Simulation summary

compound; space group; system; method; electrical resistivity at 300 K [uOhm cm]
Mg₆Zn₂N; Fm3̄m; -; r²SCAN; 9
CaRuNiSi₂; I4̄m2; -; r²SCAN; 13
CuSn₂; C2/m; -; PBEsol; 11
HfCu₂Al; Fm3̄m; keeping the TiCu₂Al lattice; r²SCAN; 11